Computed values

Compound	Space group	System	Method	Remark	Result
trigonal ordered W0.5Mo0.5STe	P3m1	W-site Bi, 1 in 4	rev-vdW-DF2	-	substitution energy 3.79 eV
tetragonal YAgTe2(1 0 0) surface	P-421m	10.4 Å film	HSE06@PBE	-	calculated smallest direct gap 1.295 eV
chalcopyrite AgAlS2	I-42d	Ge substituting for Al, 1 in 8	r²SCAN	-	net spin moment of the cell 0.998 μB; largest spin moment on one atom 0.182 μB
In3GaSe3S	P3m1	As substituting for S, 1 in 4	PBE+D3(BJ)	-	lattice constant a 3.955 Å; lattice constant c 16.30 Å; mean distance from the doped site to its 3 nearest neighbours 2.595 Å; change in volume per atom 0.191 %
NiH	Fm-3m	(001) surface, 11.2 Å film	BLYP	doubtful	density of states within about 0.2 eV of the Fermi level 0.516 states/eV per atom
corundum-type Ti2O3(0001) surface	R-3c	9.3 Å film	r²SCAN	doubtful: it includes the strain energy of another functional's geometry	surface energy 1.84 J/m²
ThCr2Si2-type BaCo2As2(1 0 1) surface	-	11.4 Å film	CHGNet 0.3.0 (machine-learned potential)	-	surface energy 0.59 J/m²
orthorhombic CaMgF4(0 1 0) surface	Cmmm	14.3 Å film	HSE06@PBE	-	calculated smallest direct gap 8.035 eV
monoclinic ordered Sc0.8In0.2N(1 0 0) surface	C2/m	18.4 Å film	r2SCAN+D3(BJ)	-	surface energy 3.83 J/m²
Mo3Mn3Pt2	P-6m2	Ga substituting for Pt (site 1 of 2), 25% Ga	PBEsol	-	lattice constant a 5.437 Å; lattice constant c 4.232 Å; mean distance from the doped site to its 12 nearest neighbours 2.705 Å; change in volume per atom 0.215 %
Ga2NAs	-	(11-20) surface slab, about 7 Å thick (on the ordered crystal's own axes)	r2SCAN+rVV10	-	calculated smallest direct gap 0.826 eV
tetragonal SrTiO3	I4/mcm	neutral Ti vacancy, 40-atom cell	PBEsol	doubtful: the moment doesn't fit the electron count, so bands are partly filled on this k-mesh	net spin moment of the cell 2.503 μB; largest spin moment on one atom 0.353 μB